clean tungsten (110) surface, reaction Ru(EtCp)2 → C14H17Ru* + H* (by C-H scission; Ru(EtCp)2 = bis(ethylcyclopentadienyl)ruthenium) at a full inhibitor layer of aniline (bound by aniline → C6H6N* + ½ H2; 2.0 per nm²), 1.48 nm² surface unit cell, gas-phase pressure of 10 Pa; transition-state theory on r2SCAN+rVV10 (remark: not checked against measurements; assumes that the H is carried off; with estimated vibrations); log₁₀ of the net reaction rate per surface site (s⁻¹) at 150 °C, side reactions ignored 4.2; log₁₀ of the net reaction rate per surface site (s⁻¹) at 250 °C, side reactions ignored 4.1; log₁₀ of the net reaction rate per surface site (s⁻¹) at 350 °C, side reactions ignored 4.0
amorphous Si₃N₄ surface with 4.3 NH₂ nm⁻² and 4.3 NH nm⁻², reaction N-H* + HfCp(OMe)3 → N-Hf(C5H5)(OMe)2* + MeOH (HfCp(OMe)3 = (cyclopentadienyl)trimethoxohafnium) at a full inhibitor layer of acetylacetone (enol) (bound by Hacac + NH2* → C5H7O2* + NH3; 3.4 per nm²), 1.16 nm² surface unit cell, gas-phase pressure of 10 Pa; transition-state theory on r2SCAN+rVV10 (remark: not checked against measurements; from a constrained structure, not a true saddle; its edge-sharing tetrahedra may be unusually reactive; one patch of a glass that a learned potential made; the final products' energy is unknown; the slab has a lower form; with estimated vibrations); log₁₀ of the net reaction rate per surface site (s⁻¹) at 150 °C, side reactions ignored -48.0; log₁₀ of the net reaction rate per surface site (s⁻¹) at 250 °C, side reactions ignored -39.8; log₁₀ of the net reaction rate per surface site (s⁻¹) at 350 °C, side reactions ignored -34.3